First-principles data

compound	space group	lab value	method	ΔH_f [eV atom⁻¹]
vacancy-ordered double perovskite PtRb2Cl6	-	formation enthalpy = -1245.6 kJ/mol, or -1.4344 eV/atom (298 K)	GGA-PBEsol	-1.31
GaLiSb	#194	-	GGA-PBEsol	-0.26
ZrHfCN	#156	-	r²SCAN	-1.37
SnAuY	#186	-	r²SCAN	-0.93